Computed values

Compound, Symmetry, Theory, Remark, Formation energy per atom [eV atom⁻¹]
CuAl₂PSe₂, "I4̄m2, #119", hybrid DFT (HSE06), -, -0.8
Hf3TaN, Pm-3m, DFT (PBEsol), -, -0.7
Sn2Pb2STe2Se, Pm, hybrid DFT (HSE06), doubtful: it includes the strain energy of another functional's geometry, -0.4
Cd₂Mg₃ZnO₆, "P1, #1", MACE-MPA-0 (machine-learned potential), -, -2.0
K₂BaSrI₆, "C2/m, #12", MS-B86bl, -, -1.7
Ca₄TeSI₂, "P2/m, #10", r2SCAN+SOC, -, -1.7
Mg3Pt4Zn, I4/mmm, DFT (r2SCAN), -, -0.8
BeZn3SeTe2S, Pmm2, vdW-DF3-opt2, -, -0.6
CaMg₃Sb₂N₆, "P1, #1", DFT (r2SCAN), doubtful: two programs disagree under PBEsol, -0.5
SrHfPtAs2, I-4m2, hybrid DFT (HSE06), -, -1.1
Rb₂AuH, "R3̄m, #166", hybrid DFT (HSE06), -, -0.2
Ti₃Ta₂NbCu₃Ru₃, "Cmm2, #35", optB86b-vdW, doubtful: it includes the strain energy of another functional's geometry, -0.2
PdCuSb₂, "P3̄m1, #164", SevenNet-l3i5 (machine-learned potential), -, -0.3
Sn2PtTe6, P-3m1, DFT (r2SCAN), doubtful: it includes the strain energy of another functional's geometry, -0.2
Ca₂SiSe₄, "Ama2, #40", DFT (PBEsol), -, -1.3
CdZn3Se2Te2, Pm, AM05, -, -0.4